First-principles data

short-circuited metal-insulator-metal stack of Pt(110), tetragonal P42/nmc Hf₀.₅Zr₀.₅O₂(100) and Pt(110), 8 cation planes thick, ordered alloy, clamped to the polar phase's lattice, pseudocubic indices, fourfold axis in the plane along the polar phase's long axis, fcc Pt strained to fit the film, abrupt single-domain model by r²SCAN+rVV10 (remark: not checked against measurements; the electrode is strained by up to 5.7%; an electrode reconstructed) → P⊥ (E = 0, mid-film structure, vs. cubic fluorite) 0.2 μC/cm², D (mid-film) 0.1 μC/cm², mid-film strain along the film normal, referenced to bulk with identical in-plane lattice constants 0.4 %